Simulation summary

compound	space group	case	functional	remark	result
Nb₂Pb	I4/mmm, #139	-	PBEsol+DMFT	-	computed E_gap 0.0 eV
PdAgSn	P4mm, #99	external pressure of 4 GPa	DFT (PBEsol)	-	average DOS within approximately ±0.2 eV of the Fermi level 0.288 states/eV per atom
Fe₃CoN₄	P4̄3m, #215	+0.5% (001) biaxial strain	DFT (PBEsol)	-	average DOS within approximately ±0.2 eV of the Fermi level 0.531 states/eV per atom; E_strained − E_unstrained 0.388 meV per atom; average in-plane stress (σxx + σyy)/2 (tensile > 0) 1.384 GPa
Y4LaIn3O12	P-1	-	MACE-MPA-0 (machine-learned potential)	-	formation energy from the elements -2.9 eV/atom
Ba₂MnIn₂O₆	R3̄m, #166	-	OFR2	-	maximum local spin moment 2.799 μB
ZnPbSi₄N₂	P6̄m2, #187	constrained to the ZnPbGe₄N₂ lattice	HSE06 hybrid DFT	-	computed E_gap 0.0 eV
C₂₆H₂₆S₂	P1̄, #2	-	HSE06+D3(BJ)	doubtful: the cell isn't fully relaxed	average electron effective mass 3.23 m_0
Al₂SnO₅	Pnnm, #58	-	HSE06 hybrid DFT	-	formation energy from the elements -2.4 eV/atom
In₂Te	Cmcm, #63	external pressure of 1 GPa	SevenNet-l3i5 (machine-learned potential)	-	volume per atom 31 Å^3/atom
W₃NbAl₂N₂	P3m1, #156	constrained to the Ti₃NbAl₂N₂ lattice	r2SCAN meta-GGA	-	average nearest-neighbor distance 2.300 Å; mean distance d_avg of the 3 nearest atoms from the W site 2.149 Å
MnFe₂Si	Fm3̄m, #225	(001) biaxial strain, ε∥ = +2%, ε⊥ = 0	DFT-LDA	-	average DOS within approximately ±0.2 eV of the Fermi level 0.995 states/eV per atom; average Fermi velocity 1.330 10⁵ m/s; spin polarization near EF 96.24 %; maximum local spin moment 2.388 μB; magnetocrystalline anisotropy energy E_MCA (positive favors an easy axis) -0.003 meV per atom; MAE density (easy axis if positive) -0.044 MJ/m³
CrPt₇	I4/mmm, #139	under uniaxial strain of -1.5% in the [001] direction	DFT (PBEsol)	-	volume per atom 15 Å^3/atom